## tetragonal Ba4OF6 (P4_2/nmc, #137)
r2SCAN meta-GGA results
root-mean-square displacement of Ba along one axis at 0 K: 0.038 Å
root-mean-square displacement of O along one axis at 0 K: 0.064 Å
root-mean-square displacement of F along one axis at 0 K: 0.069 Å

## monoclinic W2BaO6 (C2/m, #12), temperature: 300 K
r2SCAN+U results
median heat-carrier MFP: 13 nm
κ-weighted median phonon speed: 2.2 km s⁻¹
median τ_ph (heat carriers): 6.6 ps

## Ca3SeS2 (P-3m1), holes
HSE06 with spin–orbit coupling results
Seebeck coefficient at 900 K and a carrier concentration of 1e+18 cm⁻³: 647 uV/K
Seebeck coefficient at 900 K and a carrier concentration of 1e+19 cm⁻³: 449 uV/K
Seebeck coefficient at 900 K and a carrier concentration of 1e+20 cm⁻³: 261 uV/K
Seebeck coefficient at 900 K and a carrier concentration of 1e+21 cm⁻³: 112 uV/K

## LaP7 (P21/c), holes
r2SCAN with spin–orbit coupling results
remark: The undoped crystal's own electrons and holes change the coefficient by 10 μV/K or more up to 10¹⁹ per cm³ at 900 K, and the second set's often at heavier doping and lower temperature too. Those values hang on the gap, and on giving electrons and holes the same relaxation time. r2SCAN usually makes a gap too narrow. HSE06 gives these bands a gap of 1.43 eV
(S²σ/τ)_max at T = 300 K: 15 ×10¹⁰ W/(m K² s)
(S²σ/τ)_max at T = 600 K: 21 ×10¹⁰ W/(m K² s)
(S²σ/τ)_max at T = 900 K: 23 ×10¹⁰ W/(m K² s)